Calculated properties

| Crystal | Space group | System | Theory | Remark | Result |
|---|---|---|---|---|---|
| MnNbLaGe2 (100) surface | No. 119 | 4.0 Å thick | BEEF-vdW | doubtful: it includes the strain energy of another functional's geometry | surface formation energy 1.52 J/m^2 |
| FeCa4O5 (100) surface | No. 87 | 14.7 Å thick | DFT (r2SCAN) | - | VBM depth below vacuum 1.71 eV |
| Zr5TaGe4 | P4/m | neutral Ge interstitial, 30-atom cell, from the pure elements | LAK | doubtful: it includes the strain energy of another functional's geometry | formation enthalpy 1.07 eV |
| AlV3 (110) surface | No. 123 | 6.5 Å thick | DFT-LDA | - | electron work function 5.02 eV |